First-principles data

According to r2SCAN+D4, monoclinic LaAcMo2N6 (Pm, monoclinic) has a net spin moment of 0.0 Bohr magnetons per atom.

According to r²SCAN, monoclinic Ba2SiTe4 (P21/m, monoclinic) has a mass per unit volume of 5.05 g cm⁻³ and a crystal binding energy relative to isolated atoms of 3.83 eV per atom. In experiments on it, the density is 5.2 g/cm³ (monoclinic, calculated from lattice parameters, X-ray).

At the r²SCAN level, trigonal Sr3HfNb2O9 (P-3m1, trigonal) (no spin) shows a ΔE_f of -3.2 eV per atom.

At the r2SCAN+rVV10 level, tetragonal La3CuO5Cl (P4/nmm, tetragonal) shows a largest atomic magnetic moment of 0.48 μ_B, a μ_0M_s of 0.00 T and an E(lowest non-FM order) − E(FM) of -41 meV per magnetic atom.

At the r²SCAN level, monoclinic Ni4MnO8 (C2/m, monoclinic) shows a cell volume per atom of 10 Å^3/atom.

According to r2SCAN+rVV10 fit to orders, mean field, rocksalt manganous sulfide has a mean-field T_N from exchange constants fitted to magnetic orderings of 320 K.

At the PBEsol level, hexagonal Zr5Pb3O (P63/mcm, hexagonal) shows a ΔE_f of -0.9 eV per atom.

According to r²SCAN, Be5Al (F-43m) has a G-modulus of 83 GPa and a modulus of elasticity in tension of 203 GPa.